Task: estimate the a collision-limit estimate on ωB97M(2)//PBE0-D3(BJ) result for the gas-phase reaction La(nacnac)3 → La(nacnac)2 + nacnac (nacnac: N,N'-dimethyl-2,4-pentanediiminato) (remark: not checked against measurements; the functionals disagree widely).
Answer: upper-bound log10 k(p→∞) at 200 °C, with k in s⁻¹ -29.1, upper-bound log10 k(p→∞) at 300 °C, with k in s⁻¹ -20.3 and upper-bound log10 k(p→∞) at 400 °C, with k in s⁻¹ -14.2

Q: What does a collision-limit estimate on ωB97M-V//PBE0-D3(BJ) give for the gas-phase reaction Cu(Me-amd) → Cu + Me-amd (Me-amd: N,N'-dimethylacetamidinato) (remark: not checked against measurements)?
A: The upper-bound log10 k(p→∞) at 200 °C, with k in s⁻¹ is -12.2, the upper-bound log10 k(p→∞) at 300 °C, with k in s⁻¹ is -7.2 and the upper-bound log10 k(p→∞) at 400 °C, with k in s⁻¹ is -3.7.

Task: estimate the a collision-limit estimate on CCSD(T)//PBE0-D3(BJ) result for the gas-phase reaction Ti(NMe2)3(OiPr) → Ti(NMe2)2(OiPr) + NMe2 (remark: not checked against measurements).
Answer: upper-bound log10 k(p→∞) at 200 °C, with k in s⁻¹ -17.2, upper-bound log10 k(p→∞) at 300 °C, with k in s⁻¹ -10.7 and upper-bound log10 k(p→∞) at 400 °C, with k in s⁻¹ -6.1

Q: What does a collision-limit estimate on r²SCAN-D4//PBE0-D3(BJ) give for the gas-phase reaction SiHMe(OEt)2 → SiH(OEt)2 + Me (remark: not checked against measurements)?
A: The upper-bound log10 k(p→∞) at 200 °C, with k in s⁻¹ is -21.5, the upper-bound log10 k(p→∞) at 300 °C, with k in s⁻¹ is -14.5 and the upper-bound log10 k(p→∞) at 400 °C, with k in s⁻¹ is -9.5.

Task: estimate the a collision-limit estimate on r²SCAN-D4//PBE0-D3(BJ) result for the gas-phase reaction Ru(allyl)2(cod) → Ru(allyl)2 + cod (cod: 1,5-cyclooctadiene) (remark: not checked against measurements; a ground state's spin is unsure).
Answer: upper-bound log10 k(p→∞) at 200 °C, with k in s⁻¹ -4.6, upper-bound log10 k(p→∞) at 300 °C, with k in s⁻¹ -0.1 and upper-bound log10 k(p→∞) at 400 °C, with k in s⁻¹ 3.1

Task: estimate the a collision-limit estimate on ωB97M(2)//PBE0-D3(BJ) result for the gas-phase reaction CoCp(CO)(CNMe) → CoCp(CO) + CNMe (CNMe: methyl isocyanide) (remark: not checked against measurements; far from the other functionals).
Answer: upper-bound log10 k(p→∞) at 200 °C, with k in s⁻¹ -14.8, upper-bound log10 k(p→∞) at 300 °C, with k in s⁻¹ -9.0 and upper-bound log10 k(p→∞) at 400 °C, with k in s⁻¹ -5.0

Task: estimate the a collision-limit estimate on ωB97M(2)//PBE0-D3(BJ) result for the gas-phase reaction Mo(NtBu)2(StBu)2 → Mo(NtBu)2(StBu) + StBu (remark: not checked against measurements).
Answer: upper-bound log10 k(p→∞) at 200 °C, with k in s⁻¹ -17.2, upper-bound log10 k(p→∞) at 300 °C, with k in s⁻¹ -10.5 and upper-bound log10 k(p→∞) at 400 °C, with k in s⁻¹ -5.8

Q: What does a collision-limit estimate on r²SCAN-D4//PBE0-D3(BJ) give for the gas-phase reaction Lu(OH)3 → Lu(OH)2 + OH (remark: not checked against measurements)?
A: The upper-bound log10 k(p→∞) at 200 °C, with k in s⁻¹ is -36.3, the upper-bound log10 k(p→∞) at 300 °C, with k in s⁻¹ is -26.9 and the upper-bound log10 k(p→∞) at 400 °C, with k in s⁻¹ is -20.4.

Q: What does a collision-limit estimate on ωB97M-V//PBE0-D3(BJ) give for the gas-phase reaction GeCl2(py) → GeCl2 + pyridine (py: pyridine) (remark: not checked against measurements)?
A: The upper-bound log10 k(p→∞) at 200 °C, with k in s⁻¹ is 7.9, the upper-bound log10 k(p→∞) at 300 °C, with k in s⁻¹ is 9.7 and the upper-bound log10 k(p→∞) at 400 °C, with k in s⁻¹ is 10.9.

Task: estimate the a collision-limit estimate on ωB97M(2)//PBE0-D3(BJ) result for the gas-phase reaction Cr(CO)5(NCMe) → Cr(CO)5 + MeCN (NCMe: acetonitrile) (remark: not checked against measurements).
Answer: upper-bound log10 k(p→∞) at 200 °C, with k in s⁻¹ 2.7, upper-bound log10 k(p→∞) at 300 °C, with k in s⁻¹ 5.5 and upper-bound log10 k(p→∞) at 400 °C, with k in s⁻¹ 7.4

Q: What does a collision-limit estimate on PBE0-D3(BJ) give for the gas-phase reaction CF3Cl → CF3 + Cl (remark: not checked against measurements)?
A: The upper-bound log10 k(p→∞) at 200 °C, with k in s⁻¹ is -21.6, the upper-bound log10 k(p→∞) at 300 °C, with k in s⁻¹ is -14.9 and the upper-bound log10 k(p→∞) at 400 °C, with k in s⁻¹ is -10.1.

Q: What does a collision-limit estimate on ωB97M(2)//PBE0-D3(BJ) give for the gas-phase reaction BCl2(O2CH) → BCl2 + O2CH (remark: not checked against measurements)?
A: The upper-bound log10 k(p→∞) at 200 °C, with k in s⁻¹ is -41.6, the upper-bound log10 k(p→∞) at 300 °C, with k in s⁻¹ is -31.0 and the upper-bound log10 k(p→∞) at 400 °C, with k in s⁻¹ is -23.6.